According to rev-vdW-DF2, CH3I adsorbed on Co/Si-terminated CoSi(100) has a shortest adsorbate-to-substrate I–Co bond distance of 2.55 Å, an internal C-H bond length of the adsorbate of 1.09 Å and an internal C-I bond length of the adsorbate of 2.17 Å.